formula  symmetry  method  calculated band gap [eV]
Li2Hg4O3  Fmm2  HSE  1.78